DFT results

When orthorhombic LaNi₅Sb₃ (space group Pmm2, no. 25) is calculated with DFT (r2SCAN), the E_form is -0.41 eV atom⁻¹.
When orthorhombic ReRhPt (space group Pnma, no. 62) is calculated with DFT (r2SCAN), the E_form is -0.17 eV atom⁻¹.
We ran DFT (r2SCAN) on TlBa2CuO4 (space group P4/mmm) and found that its E_form is -1.75 eV atom⁻¹.
We ran r²SCAN+rVV10 on LiPH2 (space group Fddd) and found that its E_form is -0.29 eV atom⁻¹.
We ran hybrid DFT (HSE06) on orthorhombic Bi(CN₂)F (space group Pmmm, no. 47) and found that its E_form is -0.38 eV atom⁻¹.
We ran DFT (r2SCAN) on rhombohedral Li₂HfWO₆ (space group R3, no. 146) and found that its E_form is -2.79 eV atom⁻¹.
When sofiite (Zn₂(SeO₃)Cl₂) is calculated with r²SCAN+D4, the E_form is -1.30 eV atom⁻¹.
When tetragonal Sr₂RhH₅ (space group I4mm, no. 107) is calculated with r²SCAN+rVV10, the E_form is -0.67 eV atom⁻¹.
When tetragonal BaAu₂S₂ (space group I4₁/amd, no. 141) is calculated with DFT (r2SCAN), the E_form is -1.10 eV atom⁻¹.
When rhombohedral CsNa₄PbSb (space group R3m, no. 160) is calculated with DFT (r2SCAN), the E_form is -0.32 eV atom⁻¹.
We ran r²SCAN+rVV10 on triclinic NH₃OF₄ (space group P1, no. 1) (spin polarization neglected) and found that its E_form is -1.30 eV atom⁻¹.
When orthorhombic LiB₆C (space group Amm2, no. 38) is calculated with DFT (r2SCAN), the E_form is -0.20 eV atom⁻¹.
When orthorhombic LaGaO₃ (space group Imma, no. 74) is calculated with DFT (r2SCAN), the E_form is -2.96 eV atom⁻¹.
We ran DFT (r2SCAN) on Sc2TcRh (space group Fm-3m) and found that its E_form is -0.55 eV atom⁻¹.
When tetragonal SrRhIrAs₂ (space group I4̄m2, no. 119) is calculated with DFT (r2SCAN), the E_form is -0.80 eV atom⁻¹.
When monoclinic CaMg₃GeN₄ (space group Cm, no. 8) is calculated with hybrid DFT (HSE06), the E_form is -0.71 eV atom⁻¹.